Within PBEsol (partly with r²SCAN force constants) + T-matrix and Boltzmann transport, an interstitial H atom in C (Fd-3m) (-1 charge state, 1 × 10²⁰ defects per cm³, excluding phonon scattering by free carriers) (remark: the same calculation in r2SCAN missed its lab check on dopants that give free carriers; from a small supercell, whose images affect the defect strongly) is found to have a κ_L reduction at 300 K of 53 % and an excess thermal resistivity at 300 K of 0.48 m K/kW.